{"compound": "orthorhombic Sr2MnZrS5", "space_group": "Cmc21", "method": "r²SCAN", "elastic constant (C44) [GPa]": 26.8, "elastic constant (C55) [GPa]": 29.1, "elastic constant (C66) [GPa]": 31.2}
{"compound": "monoclinic Fe2TiO4", "space_group": "C2/c", "method": "r2SCAN+U", "elastic constant (C11) [GPa]": 235, "elastic constant (C12) [GPa]": 139, "elastic constant (C13) [GPa]": 106, "elastic constant (C22) [GPa]": 261, "elastic constant (C23) [GPa]": 110, "elastic constant (C33) [GPa]": 254}
{"compound": "monoclinic Fe3Co", "space_group": "C2/m", "method": "r²SCAN", "elastic constant (C44) [GPa]": 119, "elastic constant (C55) [GPa]": 116, "elastic constant (C66) [GPa]": 71.7, "elastic constant (C15) [GPa]": -5.0, "elastic constant (C25) [GPa]": -21.4, "elastic constant (C35) [GPa]": 40.0}
{"compound": "hexagonal Er3NiAl3Ge2", "space_group": "P-62m", "method": "r²SCAN", "elastic constant (C11) [GPa]": 160, "elastic constant (C12) [GPa]": 58.6, "elastic constant (C13) [GPa]": 64.3, "elastic constant (C33) [GPa]": 193, "elastic constant (C44) [GPa]": 99.4}